Computed values

When Gd-155 Mossbauer data on GdFeGeO5 [Pbam] is calculated with DFT (r2SCAN), the δ(Gd) relative to the SmPd3 source is 0.58 mm/s, the gadolinium nuclear quadrupole coupling e²Qq is 5.38 mm/s, the Vzz(Gd) is 12.2 ×10²¹ V/m² and the asymmetry parameter of the electric field gradient at Gd is 0.79.
When Sr2Mg12Sn7 [P-6] is calculated with DFT (r2SCAN), the bulk elastic modulus is 46 GPa.
We ran DFT (r2SCAN) on Rb2UOs3O12 [C2] and found that its density of states at the Fermi energy is 0.33 per eV per atom.
When KTlFeBr5 [C2/c] is calculated with r2SCAN+U+rVV10, the magnetization M is 0.00 μB/atom.
We ran DFT (r2SCAN) on NaYbIrH6 [F-43m] and found that its atomic volume is 10.1 Å³/atom.
When K3NaSn3Se8 [P4/nbm] is calculated with r2SCAN+rVV10 shifted to the HSE06 gap, the refractive index for 589 nm light polarised normal to the c axis is 2.52 and the refractive index for 589 nm light polarised parallel to the c-axis is 2.78.
We ran DFT (r2SCAN) on TmSc3(BO3)4 [P-1] (remark: 4f levels left out) and found that its calculated band gap is 4.82 eV.
When Mg3HgO4 [Pmn2_1] is calculated with DFT (r2SCAN), the modulus of elasticity in shear is 37.9 GPa, the Young's modulus is 103 GPa, the Poisson's ratio ν is 0.35, the crystallographic density Dx is 5.36 g/cm^3, the K is 117 GPa and the universal anisotropic index is 0.04.
We ran DFT (r2SCAN) on RbK(NO3)2 [C2/c] and found that its electron density-of-states effective mass is 2.6 m₀, its effective DOS Nc (T = 300 K) is 1.1e+20 per cm³, its energy separation between the two lowest conduction bands is 0.26 eV, its mh is 7.0 m₀, its valence band DOS mass is 7.7 m₀ and its effective valence band density of states (300 K) is 5.3e+20 per cm³.
When Mn4InAlC2 [P-6m2] is calculated with DFT (r2SCAN), the atomic volume is 12.1 Å³/atom.
When AgBiO3 [R-3] is calculated with hybrid DFT (HSE06), the calculated band gap is 0.00 eV. Experiment gives AgBiO3 (R-3) an optical gap of 0.8 eV (diffuse reflectance).
When Sr8Rh3RuO16 [I-4] is calculated with DFT (r2SCAN), the modulus of elasticity in shear is 60.3 GPa, the Young's modulus is 158 GPa, the Poisson's ratio ν is 0.31, the crystallographic density Dx is 5.91 g/cm^3, the K is 137 GPa and the universal anisotropic index is 0.26.